orthorhombic Mg3MoP4 (Pmn2_1) by GGA-PBEsol (remark: without LO-TO splitting) -> highest zone-center phonon frequency 423 cm-1
perovskite BiInO3 (Pna2_1), +0.5% biaxial strain in the (010) plane by PET-OMat-S (machine-learned potential) (remark: without LO-TO splitting) -> highest zone-center phonon frequency 546 cm-1
SrCa3Sn2O8 (Pm) by HSE (remark: without LO-TO splitting) -> highest zone-center phonon frequency 628 cm-1
LaSe2 (C2/m) by PET-OMat-S (machine-learned potential) (remark: without LO-TO splitting) -> highest zone-center phonon frequency 209 cm-1
rhombohedral MgBeZn2Te4 (R3m) by MACE-MPA-0 (machine-learned potential) (remark: without LO-TO splitting) -> highest zone-center phonon frequency 475 cm-1
W2NiAl3 (R-3m), -4.5% uniaxial strain along [0001], other dimensions held by HSE (remark: without LO-TO splitting) -> highest zone-center phonon frequency 612 cm-1
YbPdAg4 (F-43m) by r²SCAN (remark: without LO-TO splitting) -> highest zone-center phonon frequency 264 cm-1
tetragonal RuIn3 (P4_2/mnm), +2.4% uniaxial strain along [110], other dimensions held by GGA-PBEsol (remark: without LO-TO splitting) -> highest zone-center phonon frequency 243 cm-1